Simulation summary

## WNbS4 (P-6m2)
SCAN results
remark: doubtful: it includes the strain energy of another functional's geometry
formation energy from the elements: -0.97 eV per atom